Calculated properties

GaP (space group F-43m), He_i at a (110) anti-phase boundary (APB), after sliding sideways from the ideal structure, charge 0 by r2SCAN (VASP) (remark: not checked against measurements) → segregation energy (on the lowest site in the fault, negative if bound) 0.014 eV, segregation energy (on the lowest site near the fault, negative if bound) -0.029 eV
α-Al$_2$O$_3$ (0001) (hydroxylated, bridging OH: 15.3 nm⁻²), C atom (in C8H8O2Ru; bonded to O and Ru; one of 2 alike) of the adsorbed product of the step Ru(chd)(CO)3 → Ru(chd)(CO)2* + CO (chd = 1,3-cyclohexadiene), coverage 0.73 per nm² by r2SCAN ΔSCF on r2SCAN+rVV10 geometries (remark: its lab check passed, but had no case like this; the product may have lower forms) → core-level C 1s binding energy (from the vacuum level of the adsorbate-free surface, calibrated to one measured line) 291.13 eV
aqueous-phase ligand exchange [Pt(H$_2$O)$_4$]²⁺ + SO$_4$²⁻ → [Pt(SO$_4$)(H$_2$O)$_3$] + H$_2$O, ligand, in any protonation state: sulfate by r2SCAN-D4/SMD//B3LYP-D4 with 12 explicit outer waters (remark: the same calculation in ωB97M-V/SMD missed its lab check; the method's mean absolute error on like measurements is 1.9 log units) → log10 of the binding constant at 25 °C 4.4
[Cu(H$_2$O)$_6$]²⁺ + HO$_2$⁻ = [Cu(HO$_2$)(H$_2$O)$_4$]⁺ + 2 H$_2$O (aqueous), ligand, in any protonation state: peroxide by ωB97M-V/SMD//B3LYP-D4 with 12 explicit outer waters (remark: this method missed its lab check; the method's mean absolute error on like measurements is 1.8 log units) → log10 of the binding constant at 25 °C 7.2, standard Gibbs energy of reaction at 25 °C -41.1 kJ/mol
amorphous mixed oxide of indium, gallium and zinc in the atomic proportions 2:2:1, metal atom (of those within 4 Å) whose 1s level changes most at interstitial H (charge +1) by r²SCAN (remark: such values missed their lab check; a learned potential made the glass; some sites include a lasting rearrangement of the glass) → size of the quadrupole coupling C_Q of ⁷¹Ga (highest of 11 sites where that is Ga) 39.5 MHz, scatter (1σ) of the size of the quadrupole coupling C_Q of ⁷¹Ga (over 11 sites where that is Ga) 8.3 MHz, size of the quadrupole coupling C_Q of ⁷¹Ga (mean over the 8 sites where it's bonded to 4 O) 22.9 MHz, size of the quadrupole coupling C_Q of ⁷¹Ga (mean over the 3 sites where it's bonded to 5 O) 17.9 MHz
diamond cubic Si (space group Fd-3m), C on Si's site next to interstitial N, charge -1, atom: Si with 1 N at 1.63 Å, 1 C at 1.96 Å and 2 Si at 2.41 Å, 1.6 Å from the defect by PBEsol ΔSCF on r2SCAN geometries (remark: such values missed their lab check; one k-point can split like atoms by about 0.3 eV; the frozen core may make Si's shifts 10 to 20% too large) → core-level Si 2p binding-energy shift (relative to the perfect crystal) -0.05 eV
gaseous MoOI2, name: diiodooxomolybdenum by binary-encounter-Bethe (BEB) theory on Hartree-Fock orbitals with an ωB97M-V threshold (remark: not checked against measurements; its ionization threshold is unsure; Hartree-Fock's electronic state may differ from DFT's) → peak total electron-impact ionization cross section 14.9 Å², electron energy at the peak of the ionization cross section 62 eV
HfO$_2$-covered Si(001), Hf atom (bonded to 5 O at 2.04 to 2.21 Å and 1 Si at 2.93 Å; 1.9 Å from the defect's centre; 2.5 Å into the amorphous HfO2 from the interface) at an O vacancy (charge 0; 0.9 Å into the amorphous HfO2 from the interface) in a stack by HSE06 ΔSCF (remark: atoms' shifts narrowly missed their lab check; one small model of the interface; the frozen core made Hf's shifts 21% too large in test molecules) → core-level Hf 4f binding-energy shift (relative to the same atom without the defect) -0.20 eV
hydroxyl-covered monoclinic HfO$_2$(-111) with OH densities of 2.3 nm⁻² (terminal) and 2.3 nm⁻² (bridging), O atom (bonded to Mo, and to Hf of the surface) of intact adsorbed MoO2Cl2, coverage 0.76 per nm² by HSE06 ΔSCF on r2SCAN+rVV10 geometries (remark: not checked against measurements) → core-level O 1s binding-energy shift (relative to O bonded to Mo in gaseous MoO2Cl2) -2.48 eV
crystalline InGaZnO$_4$ (R3m) at a substitutional B doping level of 3.1×10²¹/cm³ (In-site fraction 25%), crystal with Ga and Zn in separate layers, periodic array of neutral dopants, at the undoped r2SCAN lattice, site symmetry m, no spin-orbit coupling by LAK on r2SCAN geometries (remark: not checked against measurements; the host is distorted throughout the cell) → dopant scattering potential for electrons (rms matrix element times cell volume, between states 1.12 Å⁻¹ apart and 2.69 eV from the band edge) 34 eV Å³
ZrO$_2$ in the tetragonal P42/nmc structure with Co replacing 6.25% of the cations, charge-balanced by vacancies on 3.12% of the O sites, stress-free, one quasi-random Zr30Co2O62 cell by r2SCAN+rVV10 (remark: this method missed its lab check) → mean static permittivity (at fixed strain) 40.3, lowest principal static permittivity (at fixed strain) 20.5, middle principal static permittivity (at fixed strain) 48.9, highest principal static permittivity (at fixed strain) 51.4
non-crystalline SiO$_2$ with 4.1 surface OH groups per square nanometer, reaction O-H* + CoCp2 → O-Co(C5H5)* + CpH (CoCp2 = bis(cyclopentadienyl)cobalt) at a full inhibitor layer of (dimethylamino)trimethylsilane (bound by SiMe3(NMe2) + H* → SiC3H9* + C2H7N; 2.8 per nm²), 1.45 nm² cell by r2SCAN+rVV10 (remark: not checked against measurements; a spectator ligand has slipped on or left its metal; one patch of a glass that a learned potential made; the slab has a lower form) → reaction energy (from the separated reactants to the adsorbed products) 2.18 eV
oxygen vacancy near the a-SiO$_2$/a-InGaZnO$_4$ interface, 1.6 Å into the amorphous SiO2 from interface 1, total charge +2, reaction: H in the O vacancy + H on a nearby anion → the vacancy + H2 by HISS (remark: one path at one site in one model; an end point may not be fully relaxed; may include a change elsewhere in the stack; the path dips below its start; not checked against measurements) → reaction energy (final less initial state) 0.87 eV
single-atom O adsorbate on free-standing puckered SnS monolayer by HSE06 (remark: such sites, shapes and spins missed their lab check) → net spin moment (charge -1) 1 μB, distance from the O atom to its nearest neighbour, Sn (charge -1) 1.97 Å, height of the O atom above the sheet's outer atomic plane (charge -1) 1.42 Å, Bader charge of the O atom (charge -1) -1.27 e, net spin moment (charge -2) 0.0 μB, distance from the O atom to its nearest neighbour, Sn (charge -2) 1.99 Å
gas-phase dissociative ionization e⁻ + CF3C≡CF → C3F3⁺ + F + 2 e⁻, parent molecule: tetrafluoropropyne by PBE0-D3(BJ)//ωB97X-D3(BJ) → thermochemical threshold energy at 0 K 12.86 eV
single W vacancy at the bcc-W(111) surface, ideal cut by r2SCAN + transition-state theory with r2SCAN vibrations (remark: this method missed its lab check on pure metals' adatoms; this ideal face wouldn't be stable in equilibrium) → log10 of the defect's own diffusion coefficient in cm²/s at 300 °C -19.9, log10 of the surface mass-transport diffusivity δD in cm³/s at 100 °C -47.9, log10 of the surface mass-transport diffusivity δD in cm³/s at 300 °C -34.2, log10 of the surface mass-transport diffusivity δD in cm³/s at 400 °C -30.5
MoP (space group P-6m2), r2SCAN structure by LAK + Boltzmann transport with a constant mean free path (remark: the same calculation in r2SCAN missed its lab check; the mean Hall coefficient's sign depends on the scattering that is assumed) → ordinary weak-field Hall coefficient at 295 K (negative if electron-like) (field along a) 1.74 ×10⁻¹⁰ m³/C, ordinary weak-field Hall coefficient at 295 K (negative if electron-like) (field along c) -2.52 ×10⁻¹⁰ m³/C, ordinary weak-field Hall coefficient at 295 K (negative if electron-like) (averaged over directions) 0.323 ×10⁻¹⁰ m³/C
inward migration of N at the RuAl(100) surface with Al termination, the most weakly bound atom of an adsorbed layer of 9.8 N atoms/nm² (7 per cell), with the others left on the surface, from its most stable site on the surface to that up to 2.15 Å deep by r2SCAN+rVV10 on rescaled rev-vdW-DF2 geometries (remark: not checked against measurements) → overall barrier (without zero-point energy) 3.58 eV
ZnO, V$_\text{Zn}$-Cu$_\text{Zn}$ associate, charge 0, spin 3/2, about C1 symmetry, nucleus: O with 1 Cu at 1.94 Å and 3 Zn at 1.94 to 2.01 Å, 1.94 Å from the atom with the most spin by r2SCAN on HSE06 geometries (remark: another electronic state than HSE06's; sensitive to the k-mesh; the sign means little, as η is near 1) → quadrupole coupling eQVzz/h of ¹⁷O 1.11 MHz
wurtzite GaN with 33.3% La on the cation sublattice, (0001) film at +1% biaxial strain, one quasi-random Ga32La16N48 cell by r²SCAN (remark: not checked against measurements) → electromechanical coupling kt² 2.8 %
gaseous BiCl3, name: bismuth trichloride by PBE0-D3(BJ)//ωB97X-D3(BJ) (remark: not checked against measurements) → vertical ionization energy 10.65 eV, adiabatic ionization energy 10.36 eV, vertical electron affinity 1.50 eV, adiabatic electron affinity 2.31 eV, anion vertical detachment energy 3.79 eV
bilayer of WSSe (S-W-Se from the bottom) on WSe2 in AbA AbA stacking, sites lettered from the bottom, anions in capitals, strained to a common lattice by optB86b-vdW (remark: not checked against measurements; sensitive to the choice of valence shells) → energy relative to AbA BcB stacking 75.16 meV per unit cell, interlayer spacing between the facing atomic planes 3.714 Å
acid hydrolysis of the Si–O bond in the low-k organosilicate cluster model Si(OSiH$_3$)$_2$(CH$_3$)-OSiH$_3$ by aqueous H$_3$O⁺, 3 further explicit waters, etchant at 1 mol/L, associative path by r2SCAN-D4/SMD//B3LYP-D4 (remark: this method missed its lab check; probably too high, as the hydronium must stay beside the bond) → Gibbs energy barrier at 25 °C (largest rise from the reactants or any minimum reached first) 95.1 kJ/mol, log10 of the Eyring rate per bond in s⁻¹ (25 °C, 1 mol/L of etchant) -3.9
Ne–Y pair (neutral atoms, isolated), lowest electronic state found, classical scattering by the repulsive part of the potential, Y striking Ne at rest, by laboratory energy by scalar-relativistic r2SCAN (remark: not checked against measurements) → nuclear stopping cross section (at 541 eV) 508 eV Å², nuclear stopping cross section (at 1622 eV) 871 eV Å², nuclear stopping cross section (at 5406 eV) 1450 eV Å², nuclear stopping cross section (at 16217 eV) 1970 eV Å²
hexagonal wurtzite GaN(0001) slab between the N-terminated (111) surfaces of two HfN electrodes shorted together, 8 cation planes thick, rock-salt HfN strained to fit the film, abrupt single-domain model, planes counted from the interface that the polarization points away from by r2SCAN+rVV10 (remark: not checked against measurements; an electrode reconstructed) → density of states at the Fermi level in cation plane 7 0.0023 per eV per cation, density of states at the Fermi level in cation plane 8 0.019 per eV per cation
gas-phase dissociation Si(OH)(OEt) → Si(OH) + OEt by r2SCAN-D4//ωB97X-D3(BJ) (remark: not checked against measurements; a structure keeps a stray imaginary mode) → bond dissociation energy at 0 K 4.54 eV
an adlayer of C2H4 on Ir(211), 1.09 nm² cell by rev-vdW-DF2 (remark: lies above a mixture of thinner and denser layers in rev-vdW-DF2) → work function (4.6 per nm²) 4.38 eV, mean Bader charge per adsorbate (4.6 per nm²) -0.13 e
solid Ta(C2H6Te)Cl5 (C2H6Te has SMILES C[Te]C), molecular crystal, space group Cmc21, 2 formula units per primitive cell by rev-vdW-DF2 → mean Ta-Cl bond length 2.336 Å, mean Ta-Te bond length 3.002 Å, shortest intermolecular Cl-H contact 2.83 Å, shortest intermolecular Cl-Cl contact 3.51 Å, shortest intermolecular Te-Cl contact 3.87 Å
Be–Ti pair (neutral atoms, isolated), lowest electronic state found by scalar-relativistic r2SCAN → highest occupied orbital energy (2.2 Å apart) -3.87 eV
Mo(110)-(2×1)-O (θ = 1/2, 3-fold hollow sites), surface Mo atom (bonded to 10 Mo, and to Cl and Hf of the adsorbate; 1.1 Å below the adsorbate-free surface's top heavy atom) beside the adsorbed product of the step HfCl4 → HfCl3* + Cl*, coverage 0.89 per nm² by r2SCAN ΔSCF on r2SCAN+rVV10 geometries (remark: its lab check passed, but had no case like this; the product may have lower forms) → core-level Mo 3d5/2 binding energy (from the Fermi level, calibrated to one measured line) 227.74 eV, core-level Mo 3d5/2 binding-energy shift (relative to the substrate's own line) -0.15 eV, initial-state part of the Mo 3d5/2 shift (relative to the substrate's own line) -0.03 eV, final-state (screening) part of the Mo 3d5/2 shift (relative to the substrate's own line) -0.12 eV
excess Cu atom in non-crystalline Al$_2$SiO$_5$, charge +1, mean over cells by r2SCAN+rVV10 on r2SCAN geometries (remark: not checked against measurements; a learned potential made the glass) → barrier to migrate 10 Å from its lowest site 1.41 eV
gas-phase dissociative ionization e⁻ + BCl2(NMe3) → BCl(NMe3) + Cl⁺ + 2 e⁻ by r2SCAN-D4//ωB97X-D3(BJ) (remark: not checked against measurements) → thermochemical threshold energy at 0 K 17.71 eV